- a free-standing (001) film of 6 cation layers cut from polar orthorhombic (Pca21) ZrO2, polar axis c, at +1.5% biaxial strain, with 1 × (OH⁻ added on the positive face and H⁺ added on the negative face) per 27 Å² cell: one-shot HSE06 on r2SCAN+rVV10 orbitals and geometries (remark: not checked against measurements; rough, as the bare film leaves this phase) ΔE per surface charge pair added by H2O uptake, vs. the bare slab (negative if favorable) -0.591 eV
- vacuum-separated Hf0.5Zr0.5O2 (100) slab containing 8 cation planes and constructed from the tetragonal structure (space group P42/nmc), orientation referred to a 3.6 Å × 3.6 Å × 5.2 Å cell, cation planes alternately Hf and Zr, 1 surface O per 37 Å² on each face replaced with 2 F apiece: LDA on r2SCAN+rVV10 geometries (remark: not checked against measurements; it may have no barrier to the lower form; rough, as the bare film leaves this phase; only metastable) reaction energy relative to the bare film per O replaced by 2 F, consuming HF and releasing H2O (negative if favorable) -2.464 eV
- vacuum-separated HfO2 (110) slab containing 6 cation planes and constructed from the tetragonal structure (space group P42/nmc), both surfaces with 1 × (2 Cl in place of one O) per 26 Å² cell each, indexed to a 3.6 Å × 3.6 Å × 5.2 Å cell: one-shot HSE06 on r2SCAN+rVV10 orbitals and geometries (remark: not checked against measurements; the film left that phase as it relaxed, and what it became depends on the search; the bare film was held to its symmetry) reaction energy relative to the bare film per O replaced by 2 Cl, consuming HCl and releasing H2O (negative if favorable) -2.046 eV